We ran DFT-r2SCAN on Cu2ZnGeTeS3 (Cm) and found that its Cu-projected ⟨ω$_{ph}$⟩ is 119 cm-1, its Zn-projected ⟨ω$_{ph}$⟩ is 138 cm-1, its Ge-projected ⟨ω$_{ph}$⟩ is 193 cm-1, its Te-projected ⟨ω$_{ph}$⟩ is 126 cm-1 and its S-projected ⟨ω$_{ph}$⟩ is 264 cm-1.

We ran DFT-r2SCAN on RbLaO$_2$ (R$\bar{3}$m, No. 166) and found that its Rb-projected ⟨ω$_{ph}$⟩ is 85 cm-1, its La-projected ⟨ω$_{ph}$⟩ is 134 cm-1 and its O-projected ⟨ω$_{ph}$⟩ is 292 cm-1.